DFT results

The lithium-magnesium pair (Li(Al)–Mg(Al)) in aluminium nitride (AlN) (charge -1, spin 1, about Cs symmetry, nucleus: N with 3 Al at 1.82 to 1.85 Å and 1 Li at 1.92 Å, 3.23 Å from the atom with the most spin, mean of 2 alike) was studied in DD-PBE0 on HSE06 geometries, where its isotropic ¹⁴N hfcc equals 2.45 MHz, its nitrogen-14 anisotropic hyperfine parameter (A∥ − a)/2 equals 1.37 MHz, its quadrupolar coupling constant CQ for nitrogen-14 equals -0.53 MHz and its integrated spin magnetization in the atom's Voronoi volume equals 0.064 electrons. Within DD-PBE0 on HSE06 geometries, a platinum substitutional on gallium (Pt(Ga)) in gallium(III) nitride (GaN) (charge -1, spin 1, about C3v symmetry, nucleus: N with 3 Ga at 1.90 to 1.91 Å and 1 Pt at 2.18 Å, 2.18 Å from the atom with the most spin, mean of 3 alike) is found to have an isotropic ¹⁴N hfcc of 15.5 MHz, a nitrogen-14 anisotropic hyperfine parameter (A∥ − a)/2 of 4.23 MHz, a quadrupolar coupling constant CQ for nitrogen-14 of 0.61 MHz and an integrated spin magnetization in the atom's Voronoi volume of 0.188 electrons. Within PBEsol on HSE06 geometries, a vacancy of B next to interstitial H in BN in F-43m (charge +1, spin 3/2, about C3v symmetry, nucleus: N with 3 B at 1.53 Å, with the most spin, mean of 3 alike) (remark: a state with opposed spins is lower; not HSE06's ground state; not a gapped ground state in this method) is found to have an isotropic ¹⁴N hfcc of 7.57 MHz, a nitrogen-14 anisotropic hyperfine parameter (A∥ − a)/2 of 8.76 MHz, a quadrupolar coupling constant CQ for nitrogen-14 of 1.39 MHz and an integrated spin magnetization in the atom's Voronoi volume of 0.507 electrons.